formula & space group & case & theory & remark & lowest resonance frequency of phonon scattering from scattering phase shifts, sharp and broad resonances alike [THz] \\
\hline
ZnInGaO$_{4}$ & R3m & vacancy on O's site, ordered arrangement assumed, charge q = +2, O-site local environment: 3 × Ga, 1 × Zn & PBEsol (partly with r2SCAN force constants) + T-matrix & not checked against measurements; the defect's scattering is probably a little low; a charged defect's resonance can depend on the cell's size; the change in the bonds probably reaches beyond the atoms calculated; the real, disordered material conducts heat much less well; a lower structure may have been missed; this charge state may not be the stable one & 2.5 \\
zinc-blende InP & - & vanadium incorporated on the In sublattice, neutral charge state, spin magnetic moment 2 μ$_{B}$ & HSE06 (partly with r2SCAN force constants) + T-matrix & not checked against measurements; leaves out scattering by the defect's spin or reorientation & 3.0 \\
zinc-blende AlP & F-43m & interstitial O, charge -2 & PBEsol (partly with r2SCAN force constants) + T-matrix & not checked against measurements; the defect's scattering is probably a little low; a charged defect's resonance can depend on the cell's size & 4.8 \\
monoclinic HfO2 & P21/c & Ti on Hf's site, neutral & PBEsol (partly with r2SCAN force constants) + T-matrix & not checked against measurements; the host's anharmonic force constants fit less well than usual & 6.0 \\